Q: What does r2SCAN molecular dynamics give for the recoil ejection of GeH from the surface of Ge(100)-(2×1), with one OH and one H on each dimer, and every OH on the same side of the row (kick along the outward normal to the group GeH as a whole, which has 3 Ge-Ge bonds to the surface and whose Ge lies 2.12 Å below the highest atom, 1.28 nm² cell at 0 K, one trajectory after a recoil of 8.223 eV)?
A: The rise of the GeH (at 124.71 fs) is 3.51 Å, the rise of the GeH (at 154.81 fs) is 4.00 Å and the rise of the GeH (at 187.88 fs) is 4.51 Å.